Simulation summary

Compound, System, Functional, Remark, Harmonic wavenumber (intensity-weighted mean) [cm-1]
α-cristobalite SiO₂(101) surface with 4.9 single silanol groups per nm², "band of the C-C stretch of CH bonded to two C and Hf (mixed with the bend of CH bonded to two C and Hf; the higher in wavenumber of 2 such; 4 modes per cell) at the reacting site before the step O-Hf(C5H5)2Cl* + H2O → O-Hf(C5H5)2(OH)* + HCl (earlier: HfCp2Cl2 binds at O-H and loses Cl as HCl), in-plane cell area of 1.6 nm²", rev-vdW-DF2, such values missed their lab check in r2SCAN+rVV10, 1365